Computed values

monoclinic PdAgO2 [C2/m], (100) facet, 5.7 Å film | GGA-PBEsol | electron affinity: 4.15 eV
rhombohedral RhAl3S6 [R-3], (11-20) facet, 12.0 Å film | mBEEF | electron affinity: 5.78 eV
Pb2SnSe3 [Cmmm], (010) surface, 9.1 Å film | HSE | electron affinity: 3.61 eV
monoclinic K2HOCl [P2_1/m], (010) facet, 8.3 Å film | r²SCAN | electron affinity: 0.84 eV
tetragonal ordered Hg0.75Zn0.25Te [I-42m], (100) facet, 12.8 Å film | GGA-PBEsol | electron affinity: 4.16 eV
rhombohedral Hg2Zn3Se2Te3 [R3m], (11-20) facet, 4.3 Å film | HSE | electron affinity: 3.41 eV
monoclinic Ti2HgBr4 [C2/m], (010) facet, 6.9 Å film | MS0 | electron affinity: 3.75 eV
rhombohedral Cd4ZnS4Te [R3m], (11-20) facet, 4.1 Å film | GGA-PBEsol | electron affinity: 3.68 eV
ullmannite-type IrBiTe, (001) facet, 6.5 Å film | HSE | electron affinity: 4.21 eV
monoclinic Ga4AlN3P2 [C2], (100) facet, 7.7 Å film | optB88-vdW (remark: doubtful: the cells may differ in a second way, such as a distortion that only some of them made, so their differences needn't come from the stated change) | electron affinity: 4.86 eV
Ag2SiSe3 [P21/c], (010) surface, 6.9 Å film | N12 | electron affinity: 3.65 eV
rhombohedral TiCl2 [R3m], 2D sheet, 3 layers | rVV10 (remark: doubtful) | electron affinity: 3.70 eV
monoclinic MoReS4 [Cm], 2D sheet, 1 layer | HSE06+D3(BJ) | electron affinity: 4.24 eV
Mo2SSeTe2, neutral V_{Mo} center (next to 1 S, 2 Se and 3 Te) in a sheet, 36-atom cell | r2SCAN+D3(BJ) (remark: doubtful) | electron affinity: 4.81 eV
monoclinic In2F3 [C2/m], (010) facet, 6.5 Å film | r²SCAN | electron affinity: 3.91 eV
monoclinic VSCl [C2/m], 2D sheet, 1 layer | optPBE-vdW | electron affinity: 5.16 eV
Sn2TeSe6, 2D sheet | r2SCAN+D3(BJ) | electron affinity: 5.03 eV
Y2OBr2 [C2/m], sheet, 2 layers | OFR2 | electron affinity: 4.14 eV
Al2Ge2O7 [C2/c], (001) surface, 9.1 Å film | SCAN | electron affinity: 4.28 eV
monoclinic SrCuInS3 [P2_1/m], (001) facet, 8.1 Å film | HISS | electron affinity: 3.93 eV
monoclinic GaAlS2Se [Cm], (010) facet, 9.3 Å film | HISS (remark: doubtful: the cells may differ in a second way, such as a distortion that only some of them made, so their differences needn't come from the stated change) | electron affinity: 3.52 eV
orthorhombic ordered Sn0.5Ge0.5Te [Pmc2_1], 2D sheet, 1 layer | MGGAC (remark: doubtful) | electron affinity: 3.15 eV
monoclinic In3Ga2PAs4 [Cm], (010) facet, 8.3 Å film | DFT-LDA | electron affinity: 4.06 eV
orthorhombic MoSeTe [Pnnm], 2D sheet, 1 layer | rVV10 | electron affinity: 3.93 eV